| crystal | space group | theory | remark | G0W0 hole lifetime at 2 eV [fs] | G0W0 hole inelastic mean free path at 2 eV [nm] |
|---|---|---|---|---|---|
| HfSc3N4 | Pm-3m, No. 221 | G0W0 from r2SCAN | a lower bound | 32.9 | 15.0 |